DFT results

When a substitutional Sb impurity at the Nb site (Sb(Nb)) (site 1 of 2) in Nb2WMoS8 [Pm, #6] (1 of 4 replaced) is calculated with optB88-vdW, the electronic density of states near the Fermi level (within about 0.4 eV) is 0.390 states/eV per atom.
We ran r²SCAN on a SrPdSi(001) slab [P2_13, #198] (film 9.7 angstroms in thickness) and found that its E_vac − EF is 3.25 eV.
We ran HSE06 on a substitutional Zn impurity at the Hg site (Zn(Hg)) (site 1 of 4) in MgCd3Hg4Te8 [Pm, #6] (1 of 8 replaced) and found that its ΔE_sub is -0.61 eV.
When Ge3Se5O [P1] is calculated with HSE06, the mixing energy relative to GeO2 and GeSe2 in the P3121 structure is 52.40 meV atom⁻¹.
When a neutral H interstitial in CoCN2 [P63/mmc] (32-atom cell) is calculated with r²SCAN, the electronic density of states near the Fermi level (within about 0.4 eV) is 0.180 states/eV per atom, the spin polarization near the Fermi level is -52.59 %, the net spin magnetization integrated over the cell is 8.995 μB and the largest on-site spin moment is 2.242 μB.
We ran PBEsol on a substitutional Se impurity at the Te site (Se(Te)) (4-fold site) in Rh3Te8 [R-3, #148] (1 of 24 replaced) and found that its electronic density of states near the Fermi level (within about 0.4 eV) is 0.351 states/eV per atom.
We ran LDA on a substitutional Sb impurity at the S site (Sb(S)) in SnSSe [P6_3mc, #186] (1 of 8 replaced) (remark: doubtful: it relaxed to a cell whose proportions differ from the given one's by over 8%) and found that its calculated occupied-unoccupied gap is 0.000 eV.
When a substitutional S impurity at the As site (S(As)) in Fr3Cu3As2 [R-3m, #166] (1 of 8 replaced) is calculated with r²SCAN+D3(BJ), the calculated max. energy gap near EF is 1.272 eV and the calculated occupied-unoccupied gap is 0.000 eV.
We ran r²SCAN+rVV10 on a neutral vacant Pd site (Va(Pd)) (11-fold site) in MnPd5As [P4/mmm, #123] (28-site supercell, all Δμ = 0 relative to the elemental phases) and found that its formation energy is 1.52 eV.
We ran HSE06 on a substitutional Hg impurity at the In site (Hg(In)) in Y2IrIn [P4/mmm, #123] (1 of 8 replaced) (remark: doubtful: it includes the strain energy of another functional's geometry) and found that its ΔE_sub is 0.05 eV.
We ran PBEsol on As substituting for S (site 2 of 6) in Pb3Cd5S6Te2 [Cm] (1 in 12) and found that its calculated max. energy gap near EF is 0.616 eV and its calculated occupied-unoccupied gap is 0.000 eV.
We ran optB88-vdW on a neutral vacant Ga site (Va(Ga)) (site 1 of 3) in Y2RuNi3Ga4 [P-4m2, #115] (30-site supercell, all Δμ = 0 relative to the elemental phases) (remark: doubtful: it includes the strain energy of another functional's geometry) and found that its formation energy is 0.78 eV.
We ran HISS on Ba3In3Ga2 [P6_3/mmc, #194] and found that its electronic density of states near the Fermi level (within about 0.4 eV) is 0.396 states/eV per atom.
We ran SG4 on a Pb3S2Se(001) slab [Immm, #71] (film 12.7 angstroms in thickness) and found that its E_vac − E_VBM is 4.35 eV.
When a substitutional Na impurity at the Mo site (Na(Mo)) in WC-type MoN [P-6m2, #187] (1 of 27 replaced) is calculated with r²SCAN, the lattice constant a is 2.865 angstrom, the unit-cell edge length c is 2.837 angstrom, the mean distance between the dopant and its 6 nearest neighbours is 2.270 angstrom and the change in average atomic volume is 0.114 %.
When neutral Li in an interstitial position (Li(i)) in NiAlS2 [I-42d, #122] (32-atom supercell) is calculated with r²SCAN, the spin polarization near the Fermi level is -95.36 %, the net spin magnetization integrated over the cell is 7 μB and the largest on-site spin moment is 0.951 μB.